Compound, Space group, Case, Functional, Remark, γ_surf [J m-2]
BCu2GaO4 (114) surface, #82, -, r²SCAN, -, 0.80
AuNa2 (100) surface, #140, -, r²SCAN, -, 0.43
As2CdGeRb (110) surface, #2, -, r²SCAN, -, 0.31
Al8Cu4Dy (101) surface, #139, -, r²SCAN, -, 1.25
Hf3Al3C5, P63/mmc, (0001) surface, r²SCAN, -, 1.78
Ba4O6Zr (10-11) surface, #167, -, r²SCAN, -, 0.81
Al12O24SeSr8Te (111) surface, #215, -, r²SCAN, may be polar, 1.35
KO3Ta (121) surface, #62, -, r²SCAN, perhaps lowered by a distortion, 0.24